FeSi16C15 (space group Cm), element: Fe by r2SCAN+U (U by linear response) (remark: with U alone) → maximum local magnetic moment (r2SCAN+U+V) 0.00 μB